Computed values

double perovskite WMnBa2O6 in Fm-3m, no. 225
functional: r²SCAN+U
theoretical density: 7.28 g/cm³
decomposition energy ΔE_d (compound minus competing phases): -59 meV atom⁻¹

Ga2SeS in P-3m1
functional: vdW-DF3-opt2
theoretical density: 4.47 g/cm³
decomposition energy ΔE_d (compound minus competing phases): 11 meV atom⁻¹

orthorhombic V6SiC4 in Cmcm, no. 63
functional: r2SCAN
theoretical density: 5.67 g/cm³
decomposition energy ΔE_d (compound minus competing phases): 44 meV atom⁻¹
atomisation energy per atom: 6.35 eV atom⁻¹
DOS at the Fermi level: 0.51 per eV per atom

Y3Sb2S in P-3m1
functional: r2SCAN
theoretical density: 5.59 g/cm³
decomposition energy ΔE_d (compound minus competing phases): 39 meV atom⁻¹
atomisation energy per atom: 5.05 eV atom⁻¹
DOS at the Fermi level: 0.27 per eV per atom

monoclinic Ni7CdBi16O48 in C2/m, no. 12
functional: r²SCAN+U
theoretical density: 8.37 g/cm³
decomposition energy ΔE_d (compound minus competing phases): 19 meV atom⁻¹
DOS at the Fermi level: 0.03 per eV per atom

orthorhombic AlErO3 in Pnma, no. 62
functional: HSE06
theoretical density: 8.07 g/cm³
decomposition energy ΔE_d (compound minus competing phases): 6 meV atom⁻¹

BaSrZrNbO6 in P4mm
functional: r2SCAN
theoretical density: 5.98 g/cm³
decomposition energy ΔE_d (compound minus competing phases): 36 meV atom⁻¹
atomisation energy per atom: 6.62 eV atom⁻¹
DOS at the Fermi level: 0.14 per eV per atom

tetragonal RhFeLaSi2 in P4/nmm, no. 129, non-spin-polarized
functional: r2SCAN
theoretical density: 6.92 g/cm³
atomisation energy per atom: 5.46 eV atom⁻¹
DOS at the Fermi level: 0.522 per eV per atom

orthorhombic Ta2Bi2BaO9 in Fmm2, no. 42
functional: HSE06
theoretical density: 8.74 g/cm³
decomposition energy ΔE_d (compound minus competing phases): 9 meV atom⁻¹

orthorhombic Zr5AsS4 in Immm, no. 71
functional: r2SCAN
theoretical density: 5.94 g/cm³
decomposition energy ΔE_d (compound minus competing phases): 260 meV atom⁻¹
atomisation energy per atom: 5.81 eV atom⁻¹
DOS at the Fermi level: 0.56 per eV per atom

Li2BaBi2 in I4/mmm
functional: r²SCAN+rVV10
theoretical density: 6.60 g/cm³
decomposition energy ΔE_d (compound minus competing phases): 17 meV atom⁻¹
atomisation energy per atom: 2.93 eV atom⁻¹
DOS at the Fermi level: 0.14 per eV per atom

triclinic V6ZrBiSr4O22 in P1, no. 1
functional: r2SCAN
theoretical density: 4.52 g/cm³
decomposition energy ΔE_d (compound minus competing phases): 28 meV atom⁻¹
atomisation energy per atom: 5.98 eV atom⁻¹